* SnPtS3Se (C2/m): PET-OMAD-S (machine-learned potential) ΔHf -0.44 eV per atom
* Rh5Au4 (I4/mmm): PET-OMat-S (machine-learned potential) ΔHf 0.18 eV per atom